Calculated properties

Task: estimate the r2SCAN meta-GGA result for Ga6 Sc5 (Cmmm).
Answer: bulk modulus K 80 GPa

Task: estimate the HSE06 hybrid DFT result for ν-DyBO3 (remark: 4f levels left out).
Answer: calculated smallest valence-to-conduction band separation at the same k-point 7.26 eV and calculated fundamental gap including spin–orbit effects 7.24 eV

Q: What does DFT (PBEsol) give for alpha-PbO2-type GeO2 (Pbcn)?
A: The calculated density is 6.27 g/cm³ and the energy relative to competing phases is 33 meV atom⁻¹.
Measurements on GeO2 (rutile, P42/mnm) find a density of 6.277 g/cm³.

Task: estimate the r2SCAN+rVV10 result for the (001) surface of ZrNbSe4 (P2/m).
Answer: WF 5.24 eV